Calculated properties

When phosphorus-doped Si3Ge (space group P-4m2) at a dopant concentration of 1.5×10²¹ cm⁻³ (12.5% of the germanium sites) (ordered alloy, neutral dopants in a periodic supercell, undoped r2SCAN lattice parameters, without SOC) is calculated with r2SCAN (remark: the same calculation in HSE06 missed its lab check; the sampled k-points may miss some valleys), the conductivity effective mass of the undoped host with an equal electron concentration in jellium is 0.461 m₀ and the unscreened plasma frequency of the undoped host with the same number of electrons in a jellium background is 2.12 eV.

When the reaction Ru(EtCp)2 → C14H17Ru* + H* (by C-H scission; Ru(EtCp)2 = bis(ethylcyclopentadienyl)ruthenium) at a full inhibitor layer of chlorotrimethylsilane (bound by SiMe3Cl → SiC3H8Cl* + ½ H2; 1.9 per nm²) on clean Ru(0001) surface (simulation cell cross-section 1.57 nm²) is calculated with rev-vdW-DF2//r2SCAN+rVV10 (remark: not checked against measurements; an unconfirmed saddle; other bonds change too; the inhibitors move aside, over an unknown barrier), the saddle-point energy relative to the isolated reactants is -1.45 eV and the shift of the transition-state energy by the inhibitor, inhibited less uninhibited surface, each at its best site is 0.39 eV.

We ran PBE0-D3(BJ)//ωB97X-D3(BJ) on O atom elimination from IrOBr upon gas-phase electron capture to leave the IrBr⁻ anion (remark: not checked against measurements; a ground state's spin is unsure) and found that its thermochemical threshold at 0 K is 3.05 eV.

We ran r2SCAN+rVV10 on the reaction GeH4(g) + H* → GeH3* + H2(g) (exchange with a surface group; the molecule's Ge atom gives one of its own H atoms to the leaving group, and takes the surface's) at a surface Si atom on H-covered Si0.5Ge0.5(001) 2×1 surface, epitaxially strained by −2.0% to match Si (periodic surface cell, 2.36 nm²) (remark: one random arrangement of the alloy) and found that its ΔZPE‡ (transition state minus adsorbed state) is -0.12 eV, its zero-point correction to ETS, with the separated reactants as the zero of energy is -0.09 eV, its ZPE shift of the initial-state adsorption energy (before reaction) is 0.03 eV and its ΔE_ZPE of the overall reaction, from separated reactants to separated products is -0.11 eV.

When the interstitial O2 molecule in InGaZnO4 (amorphous, low density, 5.24 g/cm³) (void-adjacent site where it sits as triplet O2 in charge state 0, neither O bonded to a metal, EF at the CBM, relative to O2 gas) is calculated with HSE06 (remark: a learned potential made the glass; not checked against measurements, and a related check on crystals missed; without dispersion; one site in one model), the E_f (q = 0) is 0.05 eV.

We ran r2SCAN-D4//ωB97X-D3(BJ) on the gas-phase ion-pair formation e⁻ + GeH2(OMe) → GeH(OMe)⁺ + H⁻ + e⁻ (remark: not checked against measurements) and found that its thermochemical threshold at 0 K is 9.81 eV.

We ran HSE06 on Ti3Ni4 (R-3) (r2SCAN structure) and found that its ρ₀λ product along a (constant mean free path approximation) is 21.1 ×10⁻¹⁶ Ω m², its (ρ₀λ)_c, constant mean free path is 12.9 ×10⁻¹⁶ Ω m² and its constant-mean-free-path ρλ (harmonic mean over the three principal axes) is 17.4 ×10⁻¹⁶ Ω m².

We ran PBEsol on diffusion of the interstitial N along the Σ5 (310)[001] symmetric tilt grain boundary in L12 Al3Sc (remark: not checked against measurements) and found that its point-defect segregation energy from bulk Al3Sc (negative if exothermic) is -1.01 eV.